{"compound": "Sc₃Zn₆Li₅S₁₃", "space_group": "No. 156", "method": "r²SCAN", "ΔH_f [eV/atom]": -1.5}